Calculated properties

At the optB88-vdW//r²SCAN+rVV10 level, (tert-butyl)phosphine adsorbed on methylated amorphous SiO2 (a model of SiOCH), with 2.8 Si-CH3 and 1.4 OH per nm² (1.45 nm² cell) (remark: not checked against measurements; one patch of a glass that a learned potential made; the slab may have a lower form) shows a molecular E_ads, negative for exothermic adsorption of -0.82 eV.
At the LAK ΔSCF on r²SCAN geometries level, an O atom (neighbours Ga at 1.86 Å (which has 4 O), Zn at 2.02 Å (4 O), Zn at 2.12 Å (4 O), Ga at 2.17 Å (4 O); 2.31 Å from the defect) at interstitial H (charge -1; as H on metal; nearest metals Ga at 1.6 Å, Zn at 1.8 Å, Zn at 2.8 Å, Ga at 2.9 Å and Ga at 2.9 Å) in gallium zinc oxide (amorphous, 1 Ga per 2 Zn) (remark: not checked against measurements; a learned potential made the glass; usually not the lowest form at this charge; without the cell's charged background, about 0.2 eV higher per unit of positive charge) shows an O 1s XPS binding energy shift vs. the mean over O atoms in the defect-free film of -0.01 eV.